First-principles data

We ran r²SCAN+rVV10 on a bilayer of CaThBr6 (remark: this method failed a lab check: normal stiffness) and found that its interlayer normal stiffness is 49.9 GPa/nm.

We ran r²SCAN+rVV10 on the 2D heterostructure YOI/MoTe2 and found that its Eb is 13.1 meV Å⁻², its interlayer separation is 3.90 Å and its potential step due to the interface dipole is -0.107 eV.

When the cubic CsF(100)/cubic SrTiO3(100) interface is calculated with r²SCAN+rVV10, the ideal work of separation is 0.712 J/m^2, the minimum interfacial distance is 1.95 Å and the interface dipole potential step ΔV is -2.08 eV.

We ran r²SCAN+rVV10 on the body-centered cubic Nb(110)/cubic Ba2MgWO6(110) interface (remark: this method failed a lab check: work of separation) and found that its ideal work of separation is 1.90 J/m^2.

We ran r²SCAN+rVV10 on the face-centered cubic Ag(110)/trigonal MgI2(0001) interface and found that its minimum interfacial distance is 3.08 Å and its interface dipole potential step ΔV is 0.951 eV.

When potassium in copper at 650 K is calculated with r2SCAN meta-GGA, the free energy change per solute atom on segregation from the bulk to grain boundaries is -1.81 eV, the minimum segregation energy is -1.99 eV and the excess volume per solute atom is 16.7 Å3.

We ran r²SCAN+rVV10 with HSE06 band edges on tetragonal Si3Ge(210) [diamond structure (310)]/tetragonal MgH2(101) and found that its VBO (Si3Ge relative to MgH2) is 2.73 eV and its CBO (Si3Ge relative to MgH2) is -1.33 eV.

When P-62m TaN(10-10) on R-3m Ba3P2O8(01-15) is calculated with r²SCAN+rVV10 (remark: this method failed a lab check: work of separation), the ideal work of separation is 2.10 J/m^2.